Computed values

With optB88-vdW//rev-vdW-DF2, we obtain for the dissociation of adsorbed CHCO into adsorbed CHC and O on W(110) (remark: the same calculation in rev-vdW-DF2 missed its lab check) an activation barrier relative to the adsorbed reactant of 0.76 eV.
With r2SCAN, we obtain for an O atom (bonded to 2 In and 1 Ga; 2.29 Å from the defect) at an O vacancy (charge +2; the missing O was bonded to 3 In and 1 Zn; nearest metals In at 2.2 Å, In at 2.3 Å, In at 2.6 Å, Zn at 2.7 Å and Ga at 3.1 Å) in InGaZnO4 (amorphous, quench rate = 3 K/ps) (remark: not checked against measurements; a learned potential made the glass; without the cell's charged background, about 0.2 eV higher per unit of positive charge; with the core hole its sign may differ) an O 1s binding energy shift without final-state effects, relative to the O average in the defect-free film of 0.30 eV and a ΔE_B(O 1s, initial state) with respect to the same site in the defect-free cell of 0.76 eV.
Calculations on a substitutional Zn impurity at the Ga site in gallium nitride (charge -1, no free-carrier scattering, 1e20 defects/cm³, averaged over directions) with PBEsol (partly with r²SCAN force constants) + T-matrix and Boltzmann transport (remark: the same calculation in r2SCAN missed its lab check on dopants that give free carriers; the defect's scattering is probably a little low) yield a suppression of the phonon thermal conductivity at 300 K of 21 % and an added lattice thermal resistivity Δ(1/κ_L) at 300 K of 1.2 m K/kW.
Calculations on W at a Σ = 13 (31-40)[0001] symmetric tilt GB in hexagonal close-packed Ru (one solute atom per 0.83 nm²) with PBEsol (remark: the same calculation in r2SCAN missed its lab check) yield a solute segregation energy to the lowest-energy site from a substitutional site in bulk Ru (negative if bound) of -0.33 eV.
With r²SCAN+rVV10, we obtain for single Na atom on free-standing monolayer 1H-MoSe2 with a single Mo vacancy (where it lands, in a periodic sheet of 80 atoms) a highest occupied eigenvalue aligned to the electrostatic vacuum potential on the atom's side of -4.66 eV and an absolute LUMO level on the vacuum scale, atom side of -4.31 eV.
With HSE06 ΔSCF, we obtain for the mean line of the regular Zn atoms inside the amorphous InGaZnO4 in a stack of amorphous HfO2 on amorphous InGaZnO4 (remark: one small model of the interface) a Zn 2p3/2 peak position (binding energy, amorphous InGaZnO4 VBM at zero, calibrated to one experimental peak) of 1019.10 eV.
Calculations on an isolated system of one neutral titanium atom and one neutral rhenium atom (lowest electronic state found, relative to the separate atoms) with scalar-relativistic MP2 (remark: not checked against measurements; lacks spin-orbit coupling, which matters here; far from CCSD(T), as second order isn't enough) yield an interaction potential at an internuclear distance of 1.3 Å of 18.55 eV, an interaction potential at an internuclear distance of 1.4 Å of 6.591 eV and an interaction potential at an internuclear distance of 1.5 Å of -0.405 eV.
With PBE0-D3(BJ), we obtain for the gas-phase reaction SiMe3(OH) → SiMe3 + OH a Si-L bond length in the reactant (L = leaving ligand, bound through O) of 1.661 Å, a cumulative Wiberg-Mayer bond order of the leaving ligand to the remaining fragment of 0.79, an inverse compliance constant of the breaking bond of 433 N/m, a QTAIM charge of the leaving ligand in the reactant of -0.83 e and a D_e (frozen fragment geometries) of 534 kJ/mol.